Calculated properties

Compound  Space group  Method  Remark  Result
Ba₃Zn₂In₄  C2/m, No. 12  r2SCAN  metallic, and in good metals electrons carry most of the heat  bulk-to-shear modulus ratio 1.40; compressional wave velocity 3.28 km/s; transverse sound velocity 1.98 km/s; v_m 2.19 km/s; Debye characteristic temperature 207 K; minimum lattice thermal conductivity κ_min 0.41 W m⁻¹ K⁻¹
AgInAs2Se6  P-31c  r2SCAN+rVV10  -  average partial charge on silver by Bader partitioning 0.37 e; average partial charge on indium by Bader partitioning 1.20 e; average partial charge on arsenic by Bader partitioning 0.50 e; average partial charge on selenium by Bader partitioning -0.43 e